First-principles data

Within MS2, CaC2-type KO2 is found to have a calculated minimum direct energy gap of 0.57 eV.